Simulation summary

Q: What does GGA-PBEsol give for a Cu interstitial defect in rocksalt magnesium oxide (charge +2, 1 unpaired electron) (remark: its small supercell probably lowers the symmetry; rough, as an atom is too loosely held to be harmonic; sensitive to a small gap between the defect's levels)?
A: The stretching force constant between Cu and O (the 2 nearest O) is 15.1 eV/Å², the stretching force constant between Cu and O (the 3rd to 4th nearest O) is 4.6 eV/Å², the stretching force constant between Cu and Mg (the 2 nearest Mg) is 9.8 eV/Å² and the stretching force constant between Cu and Mg (the 3rd to 4th nearest Mg) is 7.0 eV/Å².